Simulation summary

With r2SCAN, we obtain for neutral selenium on the sulfur site (Se_S) (site 4 of 5) in a sheet of ordered Sn₀.₈Ge₀.₂SSe (supercell of 30 atoms) (remark: doubtful) an E_vac − E_VBM of 6.55 eV.
Calculations on a neutral zirconium vacancy (V_Zr) in Mg-Zr-Pd-Cu compound MgZrPdCu (F4̄3m, no. 216) (32-site supercell, all Δμ = 0 relative to the elemental phases) with HSE06 (remark: doubtful: it includes the strain energy of another functional's geometry) yield a defect formation enthalpy ΔHf of 2.38 eV.
With HSE06, we obtain for the (112̄0) surface plane of Sr-Hg-Pb compound SrHgPb (P6₃mc, no. 186) (slab thickness = 10.0 Å) an E_vac − E_CBM of 3.20 eV.
With r2SCAN, we obtain for a (110)-oriented film of BeSnSb₂ (beryllium tin antimonide) (around 11 Å in thickness, indices relative to the ordered structure's axes, outermost Sb exchanged for P) an E_vac − E_VBM of 4.91 eV.